formula & symmetry & system & method & average B–O bond length over 2 bonds to the defect B [Å] & C–O bond length at the defect [Å] \\
\hline
α-quartz SiO2 & P3221 & B on Si's site next to C on O's site, charge +1, C1 symmetry & PBEsol at r²SCAN's lattice & 1.342 & 1.279 \\